First-principles data

Within r2SCAN+U, VRaSi2O7 [I4/mmm] is found to have a Curie–Weiss θ of -6.9 K. Within r²SCAN, Ba4Nb2TcO12 [R3m] is found to have a Ba 5p orbital occupancy per atom of 5.9, a centre of gravity of the occupied Ba 5p states with respect to the top of the valence band of -11.84 eV, a Nb 4d orbital occupancy per atom of 2.6, a centre of gravity of the occupied Nb 4d states with respect to the top of the valence band of -4.61 eV, a Tc 4d orbital occupancy per atom of 4.4 and a centre of gravity of the occupied Tc 4d states with respect to the top of the valence band of -5.73 eV. Within r²SCAN, Al2AgPtLa [P4/nmm] is found to have a density of states at the Fermi energy of 0.61 per eV per atom. Within r²SCAN, Sc6Cu5Ge [Immm] is found to have an atomic volume of 17.2 Å³/atom.